DFT results

Within G0W0 from r2SCAN, MgTi4C3 [R-3m, no. 166] is found to have a lifetime of electrons at 2 eV by G0W0 of 6.0 fs, an inelastic mean free path of electrons at 2 eV by G0W0 of 1.3 nm, an inelastic mean free path of electrons at 5 eV by G0W0 of 0.4 nm, a lifetime of holes at 2 eV by G0W0 of 7.7 fs and an inelastic mean free path of holes at 2 eV by G0W0 of 2.8 nm.
Ti4Ni3Ga [R-3m] (start: r²SCAN) was studied in G0W0 from r2SCAN, where its lifetime of electrons at 2 eV by G0W0 equals 3.4 fs, its inelastic mean free path of electrons at 2 eV by G0W0 equals 0.58 nm, its lifetime of holes at 2 eV by G0W0 equals 4.9 fs, its inelastic mean free path of holes at 2 eV by G0W0 equals 0.5 nm and its inelastic mean free path of electrons at 5 eV by G0W0 equals 0.4 nm.
SrCa2Rh [Pnma, no. 62] (start: r²SCAN) was studied in G0W0 from r2SCAN, where its lifetime of electrons at 2 eV by G0W0 equals 3.9 fs, its inelastic mean free path of electrons at 2 eV by G0W0 equals 0.7 nm, its lifetime of holes at 2 eV by G0W0 equals 5.2 fs, its inelastic mean free path of holes at 2 eV by G0W0 equals 0.4 nm and its inelastic mean free path of electrons at 5 eV by G0W0 equals 0.2 nm.
Within G0W0 from r2SCAN, Re2N [P63/mmc] is found to have a lifetime of electrons at 2 eV by G0W0 of 7.4 fs, an inelastic mean free path of electrons at 2 eV by G0W0 of 2.6 nm, an inelastic mean free path of electrons at 5 eV by G0W0 of 1.2 nm, a lifetime of holes at 2 eV by G0W0 of 14.4 fs and an inelastic mean free path of holes at 2 eV by G0W0 of 6.89 nm.
ScVB4 [P6/mmm, no. 191] was studied in G0W0 from r2SCAN, where its lifetime of electrons at 2 eV by G0W0 equals 6.2 fs, its inelastic mean free path of electrons at 2 eV by G0W0 equals 1.9 nm, its inelastic mean free path of electrons at 5 eV by G0W0 equals 0.8 nm, its lifetime of holes at 2 eV by G0W0 equals 10.4 fs and its inelastic mean free path of holes at 2 eV by G0W0 equals 5.6 nm.
Y5Ru [C2/m] (start: r²SCAN) was studied in G0W0 from r2SCAN, where its lifetime of electrons at 2 eV by G0W0 equals 3.7 fs, its inelastic mean free path of electrons at 2 eV by G0W0 equals 0.7 nm, its lifetime of holes at 2 eV by G0W0 equals 3.7 fs, its inelastic mean free path of holes at 2 eV by G0W0 equals 0.6 nm and its inelastic mean free path of electrons at 5 eV by G0W0 equals 0.288 nm.
YCo2B2C [I4/mmm] was studied in G0W0 from r2SCAN, where its lifetime of electrons at 2 eV by G0W0 equals 4.5 fs, its inelastic mean free path of electrons at 2 eV by G0W0 equals 2.5 nm, its inelastic mean free path of electrons at 5 eV by G0W0 equals 1.3 nm, its lifetime of holes at 2 eV by G0W0 equals 2.5 fs and its inelastic mean free path of holes at 2 eV by G0W0 equals 0.4 nm.
Within G0W0 from r2SCAN, ZrPdSi [Pnma] is found to have a lifetime of electrons at 2 eV by G0W0 of 7.6 fs, an inelastic mean free path of electrons at 2 eV by G0W0 of 2.1 nm, an inelastic mean free path of electrons at 5 eV by G0W0 of 0.5 nm, a lifetime of holes at 2 eV by G0W0 of 7.1 fs and an inelastic mean free path of holes at 2 eV by G0W0 of 2.3 nm.